Computed values

harmonic transition-state theory on RPBE//rev-vdW-DF2 run on the reaction Ir(MeCp)(cod)* → Ir(MeCp)* + cod* on Ir(111) precovered with 1.2 (MeCp) per nm², 1.61 nm² cell, cod: 1,5-cyclooctadiene (remark: a lower path, on which other bonds change too, may exist; DFT didn't follow the whole path; may be too fast, as any rise to the separated fragments isn't counted; the reactant is unbound in this method, so this means little) finished: base-10 logarithm of the forward reaction rate constant in s⁻¹ at 200 °C = -16.5, base-10 logarithm of the forward reaction rate constant in s⁻¹ at 300 °C = -11.3, base-10 logarithm of the forward reaction rate constant in s⁻¹ at 400 °C = -7.6
harmonic transition-state theory on r2SCAN+rVV10//rev-vdW-DF2 run on Rh(CH₂CHCH₂)(CO)₂* dissociation to Rh(CO)₂* + CH₂CHCH₂* on CH₂CHCH₂-precovered Rh(211) (1.9 CH₂CHCH₂ nm⁻²), lateral cell area: 1.07 nm² (remark: the same calculation in rev-vdW-DF2 missed its lab check on clean surfaces' barriers; the layer rearranges into a higher form than its reference, and a lower one may exist; the slab's lower magnetic state isn't used; may be too fast, as any rise to the separated fragments isn't counted) finished: base-10 logarithm of the forward reaction rate constant in s⁻¹ at 200 °C = 12.4, base-10 logarithm of the forward reaction rate constant in s⁻¹ at 300 °C = 12.5, base-10 logarithm of the forward reaction rate constant in s⁻¹ at 400 °C = 12.6, base-10 logarithm of the reaction probability per incident gas molecule at 300 °C, if not blocked by the layer = 0.0
harmonic transition-state theory on r2SCAN+rVV10//rev-vdW-DF2 run on RuCl₂(CO)(a) → RuCl₂(a) + CO(a), RuAl(110), Al/Ru termination (remark: the same calculation in rev-vdW-DF2 missed its lab check on barriers; the saddle has no imaginary mode on a rigid slab; the saddle is mainly another motion than the bond's breaking; the slab's lower magnetic state isn't used) finished: base-10 logarithm of the forward reaction rate constant in s⁻¹ at 200 °C = 9.4, base-10 logarithm of the forward reaction rate constant in s⁻¹ at 300 °C = 10.0, base-10 logarithm of the forward reaction rate constant in s⁻¹ at 400 °C = 10.4, 300 °C reverse rate constant per site at unit coverages, log10(k/s⁻¹) = 8.1
harmonic transition-state theory on rev-vdW-DF2 run on the reaction Ru(cyclo[C(C(CH3)2)CHCHC(CH3)CHCH])(tmm)* → Ru(tmm)* + cyclo[C(C(CH3)2)CHCHC(CH3)CHCH]* on Ru(0001), tmm: trimethylenemethane (remark: this method missed its lab check on barriers; an adsorbate's ring lies on the surface, and has nearly left its metal) finished: base-10 logarithm of the forward reaction rate constant in s⁻¹ at 200 °C = 4.0, base-10 logarithm of the forward reaction rate constant in s⁻¹ at 300 °C = 5.4, base-10 logarithm of the forward reaction rate constant in s⁻¹ at 400 °C = 6.4
harmonic transition-state theory on r2SCAN+rVV10//rev-vdW-DF2 run on dissociation of adsorbed CH₃CH₂OH into adsorbed CH₂CH₂OH and H on I-precovered Mo(110) (5.3 I atoms per nm²), lateral cell area: 1.12 nm² (remark: the same calculation in rev-vdW-DF2 missed its lab check on clean surfaces' barriers; the layer rearranges into a higher form than its reference, and a lower one may exist; the barrier may be too high, as the path starts above the reactants' lowest state) finished: base-10 logarithm of the forward reaction rate constant in s⁻¹ at 200 °C = 0.1, base-10 logarithm of the forward reaction rate constant in s⁻¹ at 300 °C = 2.0, base-10 logarithm of the forward reaction rate constant in s⁻¹ at 400 °C = 3.4
harmonic transition-state theory on r2SCAN+rVV10//rev-vdW-DF2 run on surface step Al(C₂H₅)₃* + CuI* → Al(C₂H₅)₃I* + Cu* on the Al/Cu-terminated (101) surface of θ-CuAl₂ (remark: the same calculation in rev-vdW-DF2 missed its lab check on barriers; only an estimate, as no saddle converged) finished: log10 k_fwd (s⁻¹ per site, unit coverages) at 200 °C = -3.7, log10 k_fwd (s⁻¹ per site, unit coverages) at 300 °C = -1.0, log10 k_fwd (s⁻¹ per site, unit coverages) at 400 °C = 0.9, 300 °C reverse rate constant per site at unit coverages, log10(k/s⁻¹) = 3.2